{"compound": "Ni(EtCp) adsorbed on Al-terminated Ni2Al3(10-11)", "method": "rev-vdW-DF2", "minimum adsorbate–surface Ni–Al distance [Å]": 2.38, "maximum C-C bond length within the adsorbate [Å]": 1.53, "longest nickel-carbon bond length in the adsorbate [Å]": 2.16}